Computed values

Zn₂Au₃Ti [P4/mmm], Mg incorporated on the Zn sublattice, substitution level 1/8
functional: TASK
remark: doubtful
net spin moment of the cell: 5.229 μB

α-Li₂O, Sc incorporated on the Li sublattice, substitution level 1/32
functional: WC
remark: doubtful: the moment doesn't fit the electron count, so bands are partly filled on this k-mesh
net spin moment of the cell: 1.707 μB
largest spin moment on one atom: 0.453 μB

Cs2CrHg2Br4 [I4/mmm], Al substituting for Hg, 1 in 8
functional: PBEsol
net spin moment of the cell: 16.91 μB
largest spin moment on one atom: 3.712 μB

Al₂GaN₃ [P31m], C incorporated on the N sublattice (next to 2 Al and 2 Ga), substitution level 1/18
functional: mBEEF
net spin moment of the cell: 1 μB
largest spin moment on one atom: 0.322 μB

MgAl2O4 [I41/amd], W substituting for Mg, 1 in 4
functional: r²SCAN
net spin moment of the cell: 4 μB
largest spin moment on one atom: 2.752 μB

NaBaGaF6 [P312], neutral F interstitial, 27-atom cell
functional: r²SCAN
net spin moment of the cell: 1 μB
largest spin moment on one atom: 0.624 μB

Ti₂Mg₂SrO₇ [Imm2], neutral Ti vacancy defect, simulation box of 24 atoms
functional: AM05
remark: doubtful: the moment doesn't fit the electron count, so bands are partly filled on this k-mesh
net spin moment of the cell: 0.745 μB
largest spin moment on one atom: 0.391 μB

CeLi₂N₂ [P3̄m1], C incorporated on the N sublattice, substitution level 1/12
functional: r²SCAN
net spin moment of the cell: 1 μB
largest spin moment on one atom: 0.307 μB

RuTiSr₃O₇ [I4mm], neutral Sr vacancy defect (site 1 of 3), simulation box of 48 atoms
functional: HSEsol
net spin moment of the cell: 10 μB
largest spin moment on one atom: 1.616 μB

NbSe₂Cl₂ [P1̄], W incorporated on the Nb sublattice, substitution level 1/6
functional: optB88-vdW
net spin moment of the cell: 0.994 μB
largest spin moment on one atom: 0.163 μB

ZnHgC₄N₄Se₄ [P1], neutral N interstitial, simulation box of 28 atoms
functional: LDA
net spin moment of the cell: 1 μB
largest spin moment on one atom: 0.481 μB

scheelite-type MoCaO₄ [I4₁/a], Lu incorporated on the Mo sublattice, substitution level 1/8
functional: PBEsol
net spin moment of the cell: 3 μB
largest spin moment on one atom: 0.491 μB

Gd₂Si₂O₇ [P2₁/c], neutral O vacancy defect (site 4 of 4), simulation box of 44 atoms
functional: r²SCAN
net spin moment of the cell: 56 μB
largest spin moment on one atom: 6.922 μB

CuKCs₄O₂Se [P4/mmm], Br incorporated on the Se sublattice, substitution level 1/4
functional: r²SCAN
remark: doubtful: the moment doesn't fit the electron count, so bands are partly filled on this k-mesh
net spin moment of the cell: 0.750 μB
largest spin moment on one atom: 0.006 μB

NbAu₃Te₄ [P4̄3m], Cd incorporated on the Au sublattice, substitution level 1/12
functional: optB86b-vdW
remark: doubtful
net spin moment of the cell: 0.498 μB
largest spin moment on one atom: 0.198 μB

InSb [P3m1], Se incorporated on the In sublattice, substitution level 1/18
functional: r²SCAN
remark: doubtful: the moment doesn't fit the electron count, so bands are partly filled on this k-mesh
net spin moment of the cell: 0.749 μB
largest spin moment on one atom: 0.159 μB

Mn₆Ca₃S₂I₁₆ [P1], far configuration
functional: LDA+U
net spin moment of the cell: 28 μB
largest spin moment on one atom: 4.562 μB

ordered InAs₀.₇₅Sb₀.₂₅ [P4̄m2], Sn incorporated on the As sublattice (site 2 of 2), substitution level 1/12
functional: PBEsol
remark: doubtful
net spin moment of the cell: 0.487 μB
largest spin moment on one atom: 0.079 μB

Sc2V2O7 [C2/m], S substituting for O (2-fold site), 3.57% S
functional: r²SCAN
net spin moment of the cell: 8 μB
largest spin moment on one atom: 1.088 μB

Ti₄Pb₃SrO₁₂ [Amm2], Al incorporated on the Pb sublattice (site 1 of 3), substitution level 1/6
functional: r2SCAN+rVV10
remark: doubtful: it relaxed to a cell whose proportions differ from the given one's by over 8%
net spin moment of the cell: 0.778 μB
largest spin moment on one atom: 0.149 μB

Fe₂Sr₂LiN₃ [C2/c], neutral Sr vacancy defect, simulation box of 32 atoms
functional: HSE06
net spin moment of the cell: 1.008 μB
largest spin moment on one atom: 2.816 μB

Mn2InTaO6 [R3], F substituting for O (site 1 of 2), 1 in 24
functional: PBEsol
remark: doubtful
net spin moment of the cell: 0.381 μB
largest spin moment on one atom: 4.115 μB

ordered InP₀.₈₇₅Sb₀.₁₂₅ [R3m], neutral In vacancy defect (site 7 of 8), simulation box of 48 atoms
functional: r²SCAN
remark: doubtful
net spin moment of the cell: 0.111 μB
largest spin moment on one atom: 0.032 μB

cubic La₂O₃, Sr incorporated on the La sublattice (site 1 of 2), substitution level 1/16
functional: DD-PBE0
remark: doubtful
net spin moment of the cell: 0.000 μB
largest spin moment on one atom: 0.000 μB